First-principles data

## Ca2PtAu(110) surface (P2_1/m), film thickness 10.2 Å
SCAN+rVV10 results
remark: doubtful: it includes the strain energy of another functional's geometry
surface energy: 1.25 J/m2

## Mg4CdZnSe6 (P2/m), neutral cadmium monovacancy (VCd), cell size N_atoms = 48
r2SCAN results
mean outward shift of the defect site's first shell of neighbours: 0.041 Å
largest shift of a host atom: 0.310 Å

## SrNi2As2O8 (R-3), nitrogen incorporated on the oxygen sublattice (NO) (4-fold site), 1 out of 32
PBEsol results
computed gap between filled and empty levels: 0.079 eV

## MgHg5SeTe5 (P1), antimony incorporated on the tellurium sublattice (SbTe) (site 2 of 5), 1 out of 15
SCAN+rVV10 results
remark: doubtful: it includes the strain energy of another functional's geometry
substitution energy: 0.71 eV

## Ge5Si(001) surface (P2_1/m), 9.7-Å-thick slab passivated with hydrogen
r2SCAN results
ionization energy: 4.58 eV

## RhSnTe(110) surface (P2_1/c), film thickness 8.8 Å
r²SCAN+rVV10 results
surface energy: 1.31 J/m2

## spinel ZnGa2O4, phosphorus incorporated on the oxygen sublattice (PO), 1 out of 16
PBEsol results
substitution energy: 6.28 eV

## WRu5Al4 (P4/mmm)
MACE-MPA-0 (machine-learned potential) results
bulk modulus: 219 GPa

## LaPtSiGe (Amm2)
HSE06 results
density of states within about 0.4 eV of the Fermi level: 0.296 states/eV per atom
shear modulus (Hill average): 61.56 GPa
Young's modulus (Hill average): 157.5 GPa
highest zone-centre vibration of the computed cell: 346.4 cm⁻¹
energy of mixing from LaPtGe2 and LaPtSi2 in the Cmcm structure: 9.339 meV/atom
Poisson's ratio (Hill average): 0.279

## AuCu2 (I4/mmm), (110) surface, 8.6 Å film
PBEsol results
surface energy: 1.33 J/m2

## CaY2Se4 (Imma), (110) surface, 5.8 Å film
LDA results
ionization energy: 5.62 eV

## Co3Pt2Ni4 (C2/m)
EAM (force field) results
bulk modulus: 199 GPa

## TaAu2Cu(110) surface (P4mm), film thickness 6.1 Å
MS-PBEl results
work function: 4.54 eV

## Rh2Au3Zn4 (P-3m1), neutral rhodium-on-gold antisite defect (RhAu) (next to 6 Rh and 8 Zn), 36-atom simulation cell, with respect to the elemental phases
PBEsol results
formation energy: -0.41 eV

## hexagonal Pd2Ge, lead incorporated on the palladium sublattice (PbPd) (11-fold site), 8.33% Pb doping
TM results
density of states within about 0.4 eV of the Fermi level: 0.334 states/eV per atom

## CaIr2SiGe (I4mm), neutral calcium monovacancy (VCa), 25-atom simulation cell, with respect to the elemental phases
vdW-DF-cx results
remark: doubtful: it includes the strain energy of another functional's geometry
formation energy: 4.11 eV

## CoNi3Cu2(11-20) surface (P3m1), film thickness 6.2 Å
r2SCAN results
density of states within about 0.2 eV of the Fermi level: 0.805 states/eV per atom
spin polarisation near the Fermi level: -61.08 %
largest spin moment on one atom: 2.120 μB

## Al2BPAs2 (P3m1), cadmium incorporated on the aluminum sublattice (CdAl) (next to 3 As and 1 P), 1 out of 8
HSE06 results
remark: doubtful: it includes the strain energy of another functional's geometry
substitution energy: 1.99 eV

## HfTaVSi6 (P2), arsenic incorporated on the silicon sublattice (As_Si) (next to 1 Hf, 5 Si, 1 Ta and 3 V), 1 out of 24
WC results
density of states within about 0.4 eV of the Fermi level: 0.304 states/eV per atom

## Ba2NiF6(0001) surface (P-3m1), film thickness 9.0 Å
LDA+U results
remark: doubtful: it includes the strain energy of another functional's geometry
surface energy: 0.66 J/m2

## Ta5Pd(100) surface (Cmmm), film thickness 6.9 Å
PBEsol results
density of states within about 0.2 eV of the Fermi level: 1.191 states/eV per atom

## D022 TaAl3, indium incorporated on the aluminum sublattice (InAl) (site 2 of 2), 1 out of 27
r²SCAN+SOC results
substitution energy: 1.08 eV

## Y4Ag3Zn(110) surface (P4/mmm), film thickness 12.6 Å
r²SCAN+D3(BJ) results
work function: 3.39 eV

## Ti2GaN(11-20) surface (R3m), film thickness 4.4 Å
LDA results
density of states within about 0.2 eV of the Fermi level: 0.591 states/eV per atom